Calculated properties

Compound & Space group & System & Functional & Remark & Result \\
\hline
Zr(Hf) substitutional point defect at the 180° domain wall with (010) wall plane in FE orthorhombic Pca2_1 HfO$_{2}$ & - & DW type: tetragonal pattern conserved with no polar-layer offset, charge: 0, defect position in nonpolar parent cell: (0, 0, 0), DW area per defect: 53 Å², DW motion: O stays in its cation tetrahedron & PBEsol on r²SCAN+rVV10 geometries & not checked against measurements & ΔE‡ of the domain-wall step through the defect, easier direction 0.193 eV; energy barrier for the DW to step through the point defect, hard direction of motion 0.220 eV; largest overall uphill energy for the domain wall to get past the defect, easier of the two directions 0.258 eV; overall energy barrier for the domain wall to pass the defect, harder direction 0.260 eV; pristine-wall migration barrier for the same area of wall 0.234 eV \\
Al & Fm-3m & in tension along [111], other stresses relaxed & r2SCAN & past the first instability in r2SCAN & minimum Al–Al distance at maximum stress among atoms that are neighbors in the unstrained crystal 2.73 Å; largest separation of initially neighboring aluminum atoms at the highest stress reached 3.23 Å \\
the reactant complex of the gas-phase abstraction Al(CH3)2Cl + H → Al(CH2)(CH3)Cl + H2 & - & doublet & ωB97M-V//ωB97X-D3(BJ) & not checked against measurements & H − H(separated reactants) at 298 K -30.9 kJ/mol \\
the gas-phase dissociative ionization e⁻ + WF5(NHtBu) → WF4(NHtBu)⁺ + F + 2 e⁻ & - & - & B2GP-PLYP-D3(BJ)//ωB97X-D3(BJ) & not checked against measurements & reaction threshold energy from thermochemistry at 0 K 12.16 eV \\
YNi2Si2 & I4/mmm & r2SCAN structure & r²SCAN+SOC & - & Sharvin conductance per unit area through the (001) plane 0.781 ×10¹⁵ S/m²; Sharvin conductance per unit area through the (100) plane 0.667 ×10¹⁵ S/m²; Sharvin conductance per unit area through the (110) plane 0.639 ×10¹⁵ S/m²; Sharvin conductance per unit area through the (101) plane 0.710 ×10¹⁵ S/m²; Sharvin conductance per unit area through the (111) plane 0.668 ×10¹⁵ S/m² \\
amorphous InGaZnO4 of low density (5.53 g/cm³) & - & O atom (bonded to 1 Ga and 2 Zn; 3.63 Å from the defect) at interstitial H (charge +1; as a hydroxyl; nearest metals In at 2.5 Å, Zn at 2.6 Å, Zn at 2.8 Å, Ga at 2.9 Å and Zn at 3.2 Å) & r2SCAN & such values missed their lab check; a learned potential made the glass & C_Q(¹⁷O) 5.46 MHz; electric field gradient asymmetry parameter 0.51 \\
an isolated pair of neutral Al and V atoms & - & lowest electronic state found, relative to the separate atoms & scalar-relativistic CCSD(T) & not checked against measurements & pair interaction energy at an interatomic distance of 0.15 Å 10384.1 eV; pair interaction energy at an interatomic distance of 0.2 Å 5931.4 eV; pair interaction energy at an interatomic distance of 0.25 Å 3746.6 eV; pair interaction energy at an interatomic distance of 0.3 Å 2562.8 eV; pair interaction energy at an interatomic distance of 0.35 Å 1761.4 eV; pair interaction energy at an interatomic distance of 0.4 Å 1226.6 eV \\
reaction of HCl with InCl$_{2}$(H$_{2}$O)–PH$_{2}$ (model compound for InP) that cleaves the In–P linkage in aqueous solution & - & 3 extra explicit H2O, [preassociated etchant] = 1 M, via initial coordination of the entering group to the metal & PBE0-D3(BJ)/SMD//B3LYP-D4 & this method missed its lab check; the metal has fewer neighbors than in many solids, so may react far more easily than its film; the metal may hold too few waters; ωB97M-V's barriers on metals are below measured ones & overall free-energy barrier ΔG‡ (25 °C, largest climb from the reactants or any earlier minimum) 41.5 kJ/mol; log10 of the Eyring rate constant per bond (s⁻¹) at 25 °C and 1 M preassociated etchant 5.5 \\
a-SiO$_{2}$ with an OH site density of 4.1 sites/nm² & - & reaction [C2H5O]* + MoO2Cl2 → Cl* + [C2H5O]MoO2Cl at a full inhibitor layer of ethanol (bound by EtOH + OH* → C2H5O* + H2O; 3.4 per nm²), in-plane cell area 1.45 nm² & r²SCAN+rVV10 & not checked against measurements; one patch of a glass that a learned potential made; the slab has a lower form & reaction energy to the adsorbed products, relative to the separated reactants 0.14 eV; reaction energy between isolated reactants and isolated products 0.45 eV \\
Si(001) surface covered with Si$_{4}$O$_{5}$N$_{2}$ & - & Si dangling bond (backed by three Si, a model of the Pb1 centre) near the interface, 1.0 Å into the Si from interface 2, total charge 0, reaction: Si-H + HF → Si-F + H2 & HISS + transition-state theory with a kT/h prefactor & one path at one site in one model; not checked against measurements & log10(k$_{f}$/s⁻¹) with zero-point energy correction at 125 °C -5.2; log10(k$_{f}$/s⁻¹) with zero-point energy correction at 400 °C 2.4; base-10 logarithm of the reverse rate constant (s⁻¹) including zero-point energy at 125 °C -11.6; base-10 logarithm of the reverse rate constant (s⁻¹) including zero-point energy at 400 °C -1.3 \\
amorphous In-Zn oxide (In:Zn = 1:3) & - & Zn atom (bonded to 4 O; to 5 O without the defect; 3.01 Å from the defect) at interstitial H (charge -1; as H on metal; nearest metals Zn at 1.7 Å, Zn at 1.7 Å, In at 2.6 Å, Zn at 2.8 Å and Zn at 3.0 Å) & r2SCAN & not checked against measurements; a learned potential made the glass; usually not the lowest form at this charge; includes a lasting rearrangement of the glass; without the cell's charged background, about 0.2 eV higher per unit of positive charge; with the core hole its sign may differ & initial-state chemical shift of the Zn 1s binding energy from its mean in the defect-free film -0.28 eV; initial-state chemical shift of the Zn 1s XPS binding energy from the same atom's defect-free value 0.02 eV \\
cubic diamond (carbon) & - & point defect $\mathrm{Au_{C}}$, minimum-energy configuration at every charge state & HSE06 & - & relaxation volume ΔV$_{rel}$ of the 0 charge state 15.3 Å³; strain derivative of the formation energy in charge state 0 under tensile biaxial strain in the (001) plane -789 meV/%; strain coefficient of the formation energy for uniaxial stress along [110], tension positive, charge state q = 0 -391 meV/% \\
Lu1 Pd1 Sn1 & P-62m & r2SCAN-relaxed structure & LAK & - & Sharvin conductance per unit area through the (0001) plane 0.517 ×10¹⁵ S/m²; Sharvin conductance per unit area through the (10-10) plane 0.204 ×10¹⁵ S/m²; Sharvin conductance per unit area through the (11-20) plane 0.197 ×10¹⁵ S/m²; Sharvin conductance per unit area through the (10-11) plane 0.474 ×10¹⁵ S/m² \\
niobium occupying one molybdenum site in a single layer of 2H-MoS$_{2}$ in vacuum with both in-plane lattice constants expanded by 2% & - & - & HSE06 & - & q at E$_{F}$ = E$_{VBM}$ + E$_{g}$/2 -1 e; stable charge state, max. 0.00 e; lowest stable charge state -1 e \\
hydroxyl-terminated α-Al$_{2}$O$_{3}$(0001) (15.3 μ-OH/nm²) & - & band of the symmetric Si-H stretch of SiH3 bonded to O (one mode per cell) at the reacting site after the step O-H* + SiH3(NSi2H6) → O-SiH3* + disilazane, 1.4 nm² per periodic cell & rev-vdW-DF2 & the product may have lower forms & mean bond length ⟨r⟩ of the stretching bonds 1.497 Å \\
hexafluorobutadiene adsorbed on bare Rh(111) & - & coverage 1.01 per nm², intact & r²SCAN+rVV10 & this method missed its lab check & E$_{ads}$ (negative for stable adsorption) -3.32 eV \\
AlCl overlayer on Pt(111) & - & slab cell with a surface area of 1.29 nm² & RPBE//rev-vdW-DF2 & not checked against measurements & average adsorption energy per adsorbate at a coverage of 12.4 nm⁻² (negative if bound) -1.90 eV \\
Si-Si bond cleavage in SiH(SiH$_{3}$)(OH)-SiH$_{3}$ (a cluster model of silicon) by OH⁻ in aqueous solution & - & explicit solvation by 3 further H2O, 1 mol dm⁻³ etchant, by an associative mechanism & r²SCAN-D4/SMD//B3LYP-D4 & this method missed its lab check & overall free-energy barrier ΔG‡ (25 °C, largest climb from the reactants or any earlier minimum) 53.7 kJ/mol; log10(k$_{Eyring}$/s⁻¹) per bond at 25 °C with 1 mol/L etchant 3.4 \\
Br4 Mo1 O1 & P-1 & - & RPBE//rev-vdW-DF2 & not checked against measurements; has imaginary modes & harmonic-phonon ΔH$_{f}$ at 298 K relative to Mo(s), O$_{2}$(g) at 1 bar and Br$_{2}$(g) at 1 bar -0.744 eV atom⁻¹ \\
TiN(111) covered by 2/3 ML O + 1/3 ML OH, both on the N sites that continue the bulk lattice & - & F atom (bonded to Ti of the surface; one of 2 alike) of reacted SF6 (split into F4S (with no bond to the surface) and 2 × F (on Ti)), adsorbed at a surface density of 1.08 × 10¹⁴ per cm² & PBEsol ΔSCF on r²SCAN+rVV10 geometries & not checked against measurements; an idealized termination; other products may be lower & F 1s binding energy shift relative to F bonded to S in gas-phase SF$_{6}$ (work function of the adsorbate-free surface added) -6.55 eV \\
one Cr atom on free-standing monolayer h-BN with a single B vacancy whose 3 rim atoms are replaced by O & - & - & r²SCAN+rVV10 & not checked against measurements; assumes that the spin changes freely & permeation barrier across the sheet, referenced to the landing site 2.47 eV \\
clean (110) surface of InP & - & reaction Bi (adatom) + P (top layer) → Bi (top layer) + P (adatom) (an adatom's exchange into the top layer), in-plane supercell area 1.47 nm² & r²SCAN+rVV10 & not checked against measurements; a lower path may exist & activation barrier 1.44 eV; reverse barrier 0.84 eV \\
bare Cu2O(111) & - & ordered monolayer of the phosphonic acid C10H6F17O3P (R-PO(OH)2 → RPO3H* + H*, R = 1H,1H,2H,2H-perfluorodecyl, H* on a surface anion), 1.61 molecules per nm², 1 per cell & rev-vdW-DF2 & this kind of calculation missed its lab check; such tilts were far too large; a non-stoichiometric surface may be more stable; protons moved, so the layer isn't quite the equation's product; includes a rearrangement of the surface & θ$_{tilt}$ of the chains (vs surface normal) 71 ° \\
V_O near the a-Al$_{2}$O$_{3}$/a-InGaZnO$_{4}$ interface & - & 6.4 Å deep in the a-InGaZnO$_{4}$ layer measured from interface 1, bonded to 2 In and 2 Zn & HSE06 & one site in one model; shallow levels aren't counted; the defect moves or rebonds away from this site; a lower structure may be missing & thermodynamically stable charge state for all Fermi levels in the gap of amorphous InGaZnO$_{4}$ 2 e \\